Computed values

Q: What does r2SCAN meta-GGA give for ZrPt5 (space group Cmmm)?
A: The ρ is 18.45 g/cm^3, the mean NN distance is 2.788 Å, the a-axis lattice constant is 3.958 Å, the b-axis length is 12.06 Å, the c is 4.022 Å and the average distance from the Zr site to its 12 nearest neighbors is 2.819 Å.

Task: estimate the SevenNet-0 (machine-learned potential) result for LaMn2AlGaC (space group P4mm).
Answer: incompressibility 125 GPa

Q: What does HSE06 hybrid DFT give for Hf2WS3Te3 (space group P3m1, No. 156) (remark: doubtful: it includes the strain energy of another functional's geometry)?
A: The formation enthalpy is -0.86 eV per atom.

Task: estimate the HSE06 hybrid DFT result for YAu2Ge2 (space group I4/mmm, No. 139).
Answer: formation enthalpy -0.51 eV per atom

Task: estimate the r2SCAN meta-GGA result for stannite-type Cu2CdGeTe4 (+0.8% uniaxial strain along [001]).
Answer: mean transverse strain ε_trans -0.288 %

Task: estimate the DFT (PBEsol) result for La2Sc2Sn2N (space group I4/mmm, No. 139).
Answer: wavenumber of the lowest-lying optical phonon at the Brillouin zone centre (negative if imaginary) 74.81 1/cm

Q: What does r²SCAN+rVV10 give for Ta2GeSi3 (space group Amm2)?
A: The near-Fermi-level density of states (DOS, window half-width ≈ 0.2 eV) is 0.264 states/eV per atom.

Task: estimate the optB86b-vdW result for TaPd2 (space group I4/mmm).
Answer: near-Fermi-level density of states (DOS, window half-width ≈ 0.2 eV) 0.531 states/eV per atom and Fermi-surface average of vF 3.978 10⁵ m/s

Q: What does r2SCAN meta-GGA give for ScAl3N4 (space group Amm2, No. 38) (+1% biaxial strain in the (010) plane)?
A: The mean atomic volume is 11.6 Å^3/atom.

Q: What does DFT (PBEsol) give for VTa2N3 (space group R32, No. 155)?
A: The mean atomic volume is 9.9 Å^3/atom.

Q: What does DFT (PBEsol) give for WPt (space group P4/nmm, No. 129)?
A: The electrical resistivity at 300 K is 10.8 micro-ohm cm.

Q: What does DFT (PBEsol) give for Hf3Ru2Pt (space group P4/mmm, No. 123)?
A: The formation enthalpy is -0.80 eV per atom.

Task: estimate the DFT (PBEsol) result for InGa2Sb3 (space group Imm2, No. 44).
Answer: incompressibility 48 GPa

Task: estimate the DFT (PBEsol) result for Na2AgTlBr5Cl (space group P1, No. 1) (remark: doubtful: the gap is so narrow that the bands may be inverted).
Answer: average electron effective mass 0.41 m_0

Q: What does r2SCAN meta-GGA give for Sc5InN6 (space group Pmmm, No. 47)?
A: The directional harmonic mean hole mass ⟨1/mh*⟩⁻¹ is 0.419 m_0, the Voigt–Reuss–Hill shear modulus is 148.8 GPa, the polycrystalline Young's modulus (Hill) is 360.2 GPa, the Hill-averaged Poisson ratio is 0.210 and the isotropic aggregate VP is 8.988 km s⁻¹.

Task: estimate the DFT (PBEsol) result for Sc3AlN4 (space group R-3m).
Answer: calculated bandgap energy 0.15 eV

Q: What does SCAN give for Pb3Si5 (space group R3m, No. 160) (remark: doubtful: it includes the strain energy of another functional's geometry)?
A: The formation enthalpy is 0.38 eV per atom.

Q: What does r²SCAN+D3(BJ)-ATM give for Cs4Br3I (space group Cmmm)?
A: The ⟨ε∞⟩ is 2.496 and the static refractive index n(0) averaged over directions is 1.580.

Task: estimate the r2SCAN meta-GGA result for KAuCl2 (space group R-3m, No. 166).
Answer: average electron effective mass 0.70 m_0

Q: What does DFT-LDA give for CuAgV2O6 (space group R3, No. 146)?
A: The mean atomic volume is 10.3 Å^3/atom.

Task: estimate the SevenNet-0 (machine-learned potential) result for In3NPAs (space group P3m1) (remark: without LO-TO splitting).
Answer: top zone-centre optical mode 448 1/cm

Q: What does r2SCAN meta-GGA give for MnCr2Se4 (space group P-1) (-1% biaxial strain in the (001) plane) (remark: doubtful)?
A: The highest Γ-point phonon frequency of the simulation cell is 290.9 1/cm, the largest atomic spin magnetic moment is 4.387 Bohr magnetons, the energy difference ΔE with respect to the unstrained lattice is 1.637 meV/atom and the mean biaxial stress (tension positive) is -1.328 GPa.

Q: What does r²SCAN+D3(BJ) give for InGaAt6 (space group C2, No. 5) (remark: without LO-TO splitting)?
A: The top zone-centre optical mode is 158 1/cm.

Q: What does r2SCAN meta-GGA give for AgBSe2 (space group I-42d)?
A: The wavenumber of the lowest-lying optical phonon at the Brillouin zone centre (negative if imaginary) is 27.15 1/cm, the ⟨ε∞⟩ is 8.070, the static refractive index n(0) averaged over directions is 2.841 and the optical anisotropy Δn (ne − no) is -0.133.